First-principles data

HfCoRhPt [Pmmm, orthorhombic] by DFT-r2SCAN → zz component of the Hf electric-field-gradient tensor in its principal axis system -3.09 ×10²¹ V/m², Hf quadrupolar asymmetry parameter ηQ 0.91, unsigned quadrupole coupling constant (QCC) of Hf 252 MHz, highest ν_NQR(Hf) 49.2 MHz
IrTe6Cl3 [R-3c] by r2SCAN+rVV10 → zz component of the Ir electric-field-gradient tensor in its principal axis system -3.63 ×10²¹ V/m², Ir quadrupolar asymmetry parameter ηQ 0.00, unsigned quadrupole coupling constant (QCC) of Ir 71.7 MHz, highest ν_NQR(Ir) 35.9 MHz